Calculations on layered hexagonal Al0.67Sc0.33N alloyed with Ca and Hf (8.33% and 8.33% of the cation sublattice, respectively), flat layers imposed (zero stress, one Al24Sc16Hf4Ca4N48 special quasirandom structure (SQS)) with HSE06 on r²SCAN+rVV10 geometries (remark: this method missed its lab check) yield a calculated band gap (counting any defect levels) of 2.2 eV. With CCSD(T)//ωB97X-D3(BJ) (ωB97X-V for some structures), we obtain for the bimolecular oxidative-addition reaction between Ni(CO)3(g) and N2H4(g) producing Ni(NH2)2(CO)3(g) (remark: the same calculation in ωB97M-V missed its lab check on transition metals' reaction enthalpies; a species has a lower, rearranged form; a species is a high-lying triplet, not what would really form) a reaction enthalpy at 298 K of 112.7 kJ/mol. With ωB97M-V/SMD//B3LYP-D4, we obtain for aqueous OH⁻ attack on the Sn-O bond joining Sn(CH3)2(OH) and OSn(OH)2CH3 in a tin-oxo resist cluster model (1 M etchant, +3 explicit H2O, hydrolytic cleavage) (remark: this method missed its lab check; rough, as its top isn't a saddle; the metal has fewer neighbors than in many solids, so may react far more easily than its film; the metal may hold too few waters; ωB97M-V's barriers on metals are below measured ones; forms with a further bridge, which can be much lower, were left out) a gas-phase electronic part of the Gibbs energy barrier at 25 °C of 14.9 kJ/mol, a continuum solvation part of the Gibbs energy barrier at 25 °C of 10.3 kJ/mol, a zero-point part of the Gibbs energy barrier at 25 °C of -5.6 kJ/mol, a thermal enthalpy part of the Gibbs energy barrier at 25 °C of 0.6 kJ/mol and an entropic (-TΔS) part of the Gibbs energy barrier at 25 °C of -4.2 kJ/mol. Calculations on an In atom (bonded to 6 O; 3.48 Å from the defect) at an O vacancy (charge +2; the missing O was bonded to 2 In and 1 Ga; nearest metals In at 2.0 Å, In at 2.1 Å, Ga at 2.4 Å, In at 2.9 Å and Ga at 3.4 Å) in amorphous In-Ga oxide (In:Ga = 2:1) with r2SCAN (remark: such values missed their lab check, which had only other elements; a learned potential made the glass; includes a lasting rearrangement of the glass) yield a quadrupole coupling C_Q of ¹¹⁵In of -164 MHz and a field-gradient asymmetry η of 0.81. Calculations on the surface reaction of adsorbed Al(CH3)3I with adsorbed Cu, giving adsorbed Al(CH3)2I and Cu(CH3), on the mixed Al/Cu-terminated (101) face of θ-CuAl2 with rev-vdW-DF2 (remark: this method missed its lab check; the saddle is only one stage's, and another may be higher; DFT didn't follow the whole path) yield an activation barrier from the separately adsorbed reactants of 0.53 eV. With HISS, we obtain for a C vacancy near the interface of SiO2 on 4H-SiC(1-100) (0.2 Å into the 4H-SiC from interface 2, at a site bonded to 1 O + 3 Si) (remark: one site in one model; the defect moves or rebonds away from this site; includes a wider rearrangement of the stack; the same calculation in HSE06 missed its lab check) a transition level above valence band of 4H-SiC (+2/0) of 0.58 eV. Calculations on the SiH2N(CH3)2–H bond-breaking step SiH3N(CH3)2* → SiH2N(CH3)2* + H* on Si-terminated NbSi2(10-12) with 3.9 CH3O nm⁻² preadsorbed (surface cell area 1.53 nm²) with optB88-vdW//rev-vdW-DF2 (remark: the same calculation in rev-vdW-DF2 missed its lab check on clean surfaces' barriers; an adsorbed state may be short-lived; the layer rearranges into a higher form than its reference, and a lower one may exist) yield an activation barrier from the adsorbed reactant of 0.23 eV. Calculations on Al-site Hf paired with Al-site Zr in 2H-AlN (charge +1, spin 1/2, about C1 symmetry, nucleus: Hf with 4 N at 2.03 to 2.08 Å, part of the defect, 3.05 Å from the atom with the most spin) with DD-PBE0 on HSE06 geometries (remark: hardly checked against measurements for such a metal; the isotropic part lacks core polarization) yield an isotropic ¹⁷⁷Hf hyperfine coupling a of 35.0 MHz and an axial ¹⁷⁷Hf hyperfine coupling b (A∥ = a + 2b) of 23.5 MHz.